First-principles data

Compound & Symmetry & Functional & Magnetic moment [μB/atom] \\
\hline
NiCo4Pd & P2/m & PBEsol+SOC & 1.27 \\